| formula | system | functional | remark | result |
|---|---|---|---|---|
| gas-phase abstraction from SiF4 by atomic hydrogen to form SiF3 and HF | - | transition-state theory with Eckart tunneling on PBE0-D3(BJ)//ωB97X-D3(BJ) | - | decadic logarithm of the reaction rate constant in cm³ per molecule per second at 100 °C in the high-pressure limit -33.2; decadic logarithm of the reaction rate constant in cm³ per molecule per second at 200 °C in the high-pressure limit -28.2; decadic logarithm of the reaction rate constant in cm³ per molecule per second at 300 °C in the high-pressure limit -24.9; decadic logarithm of the reaction rate constant in cm³ per molecule per second at 400 °C in the high-pressure limit -22.6 |
| gas-phase oxidative addition Pt(CH3)2(cod) + HI → PtH(CH3)2(cod)I | cod: 1,5-cyclooctadiene | transition-state theory with Eckart tunneling on PBE0-D3(BJ)//ωB97X-D3(BJ) | the same calculation in ωB97M-V missed its lab check on rates; may be far slower at low pressure | decadic logarithm of the reaction rate constant in cm³ per molecule per second at 100 °C in the high-pressure limit -19.1; decadic logarithm of the reaction rate constant in cm³ per molecule per second at 200 °C in the high-pressure limit -18.1; decadic logarithm of the reaction rate constant in cm³ per molecule per second at 300 °C in the high-pressure limit -17.4; decadic logarithm of the reaction rate constant in cm³ per molecule per second at 400 °C in the high-pressure limit -16.8 |
| gas-phase reaction MoCl5 + Si(OCH3)(OSiH3)3 → Mo(OSi(OSiH3)3)Cl4 + CH3Cl | second reactant: a molecular model of a methoxy group; surface modeled: silica | transition-state theory with Eckart tunneling on PBE0-D3(BJ)//ωB97X-D3(BJ) | not checked against measurements | decadic logarithm of the reaction rate constant in cm³ per molecule per second at 100 °C in the high-pressure limit -39.2; decadic logarithm of the reaction rate constant in cm³ per molecule per second at 200 °C in the high-pressure limit -34.5; decadic logarithm of the reaction rate constant in cm³ per molecule per second at 300 °C in the high-pressure limit -31.4; decadic logarithm of the reaction rate constant in cm³ per molecule per second at 400 °C in the high-pressure limit -29.1 |
| gas-phase oxidative addition of Si2H6 to RuCl2(CO)2 to form Ru(SiH3)2Cl2(CO)2 | - | transition-state theory with Eckart tunneling on r2SCAN-D4//ωB97X-D3(BJ) | the same calculation in ωB97M-V missed its lab check on rates; needs a change of spin, so may be far slower; may be far slower at low pressure; a path in another spin may be far faster | log10 of the high-pressure rate constant k∞ (cm³ molecule⁻¹ s⁻¹) on the triplet potential energy surface at T = 100 °C -24.2; log10 of the high-pressure rate constant k∞ (cm³ molecule⁻¹ s⁻¹) on the triplet potential energy surface at T = 200 °C -22.1; log10 of the high-pressure rate constant k∞ (cm³ molecule⁻¹ s⁻¹) on the triplet potential energy surface at T = 300 °C -20.6; log10 of the high-pressure rate constant k∞ (cm³ molecule⁻¹ s⁻¹) on the triplet potential energy surface at T = 400 °C -19.6 |
| the gas-phase oxidative addition Ir(EtCp) + NH3 → IrH(EtCp)(NH2) | - | transition-state theory with Eckart tunneling on r2SCAN-D4//ωB97X-D3(BJ) | the same calculation in ωB97M-V missed its lab check on rates; in ωB97M-V at 300 °C it's limited by collisions, so only an upper bound; needs a change of spin, so may be far slower; overstated, as the saddle lies below the reactants; may be far slower at low pressure; strong spin-orbit coupling is left out | log10 of the high-pressure rate constant k∞ (cm³ molecule⁻¹ s⁻¹) on the triplet potential energy surface at T = 100 °C -9.3; log10 of the high-pressure rate constant k∞ (cm³ molecule⁻¹ s⁻¹) on the triplet potential energy surface at T = 200 °C -9.2; log10 of the high-pressure rate constant k∞ (cm³ molecule⁻¹ s⁻¹) on the triplet potential energy surface at T = 300 °C -9.2; log10 of the high-pressure rate constant k∞ (cm³ molecule⁻¹ s⁻¹) on the triplet potential energy surface at T = 400 °C -9.1 |
| protolytic elimination of HN(CH3)2 from SiH3N(CH3)2 + HCOOH to form SiH3OCHO in the gas phase | - | transition-state theory with Eckart tunneling on ωB97M-V//ωB97X-D3(BJ) | this method missed its lab check on rates; overstated, as the saddle lies below the reactants | decadic logarithm of the reaction rate constant in cm³ per molecule per second at 100 °C in the high-pressure limit -11.7; decadic logarithm of the reaction rate constant in cm³ per molecule per second at 200 °C in the high-pressure limit -12.4; decadic logarithm of the reaction rate constant in cm³ per molecule per second at 300 °C in the high-pressure limit -12.8; decadic logarithm of the reaction rate constant in cm³ per molecule per second at 400 °C in the high-pressure limit -13.1 |
| gas-phase abstraction Ru(EtCp)2 + CH3 → Ru(cyclo[C(CHCH3)CHCHCHCH])(EtCp) + CH4 | - | transition-state theory with Eckart tunneling on PW6B95-D3(BJ)//ωB97X-D3(BJ) | not checked against measurements | decadic logarithm of the reaction rate constant in cm³ per molecule per second at 100 °C in the high-pressure limit -16.9; decadic logarithm of the reaction rate constant in cm³ per molecule per second at 200 °C in the high-pressure limit -16.1; decadic logarithm of the reaction rate constant in cm³ per molecule per second at 300 °C in the high-pressure limit -15.6; decadic logarithm of the reaction rate constant in cm³ per molecule per second at 400 °C in the high-pressure limit -15.1 |
| gas-phase oxidative addition Ru(C2H5)Cp(CO) + NH3 → RuH(C2H5)(NH2)Cp(CO) | - | transition-state theory with Eckart tunneling on PBE0-D3(BJ)//ωB97X-D3(BJ) | the same calculation in ωB97M-V missed its lab check on rates; may be far slower at low pressure | decadic logarithm of the reaction rate constant in cm³ per molecule per second at 100 °C in the high-pressure limit -27.5; decadic logarithm of the reaction rate constant in cm³ per molecule per second at 200 °C in the high-pressure limit -24.5; decadic logarithm of the reaction rate constant in cm³ per molecule per second at 300 °C in the high-pressure limit -22.5; decadic logarithm of the reaction rate constant in cm³ per molecule per second at 400 °C in the high-pressure limit -21.1 |